Computed values

Ga3Al3P2As2Sb2 (Pm) (superlattice, 1/1 stacking) was studied in GGA-PBEsol, where its mean nearest-neighbour (NN) distance of aluminum for a coordination number of 4 equals 2.496 Å and its mean nearest-neighbour (NN) distance of gallium for a coordination number of 4 equals 2.492 Å.
Within GGA-PBE, ordered Al0.5Ga0.5N (Pmc21) (superlattice, 1/1 stacking) is found to have a mean nearest-neighbour (NN) distance of aluminum for a coordination number of 4 of 1.907 Å.